DFT results

compound	symmetry	theory	450 nm reflectance [%]	550 nm reflectance [%]	633 nm reflectance [%]	650 nm reflectance [%]
IrCoYB2	I-4m2	r2SCAN	41	44	45	46
Al3Pt2Y	P6/mmm	r2SCAN	49	53	59	61
Tm3InN	Pm-3m	r2SCAN	47	52	54	53
Pt4Pd4Mg	I4/mmm	r2SCAN	65	70	75	76
Sn4In3AgSr2	P-4m2	r2SCAN	61	57	60	59
Ca3Cu2Zn	P4/mmm	r2SCAN	43	51	61	61
Zn7Ti	R-3m	r2SCAN	63	59	59	59
IrFe4Mo	F-43m	r2SCAN	60	63	64	63
Co2GdBaO5	P4/mmm	r²SCAN+U	16	13	11	11
SnRhBa	P2_1/c	r2SCAN	42	45	47	48
AuMg2Sr	Cmcm	r2SCAN	68	55	58	59
SnAl2Pd5Ca2	P4/mbm	r2SCAN	49	57	63	65
WNb2B2	P4/mbm	r2SCAN	52	51	54	55
AlSc2YO	P4/mmm	r2SCAN	52	57	56	55
ZnPd2Hf	P4/mmm	r2SCAN	38	44	47	47
InAu2Mg2	P4/mbm	r2SCAN	82	81	83	84
Al2ZnPt2RhZr3	Amm2	r2SCAN	48	56	56	55
Ti3Rh2Ir	P4/mmm	r2SCAN	51	51	54	54
In4AgRh3	R-3m	r2SCAN	37	42	49	50
NaCl-type TmAs	-	r2SCAN	35	36	38	38
SrMg5Zn2	Immm	r2SCAN	72	71	74	74
AlNb4Ti	P2_1/m	r2SCAN	51	57	64	64
GaMg14Si	Amm2	r2SCAN	87	86	86	86
Pd4BiAs3	Imm2	r2SCAN	58	61	62	63
RhTiSi	Pnma	r2SCAN	52	54	56	56
Sr4Zn3In	I4/mmm	r2SCAN	65	62	61	61
LaNi2Sn	Pmma	r2SCAN	48	52	51	51
Y3Al4Sn2	C2/m	r2SCAN	51	56	58	58
IrMg2Ca6	Fm-3m	r2SCAN	52	64	71	72
AlAuY	P-6m2	r2SCAN	34	52	55	54
YScCu2	P4/mmm	r2SCAN	33	40	47	49
TaSbS4	P2/m	r²SCAN+rVV10	31	35	45	47